DFT results

Task: estimate the LDA result for rocksalt zinc sulfide (Fm-3m) (remark: doubtful: it includes the strain energy of another functional's geometry).
Answer: E − E(P63mc, form 1) 282.5 meV atom⁻¹

Task: estimate the GFN1-xTB (tight binding) result for magnesium gallate (R3m).
Answer: volume 10.8 Å³/atom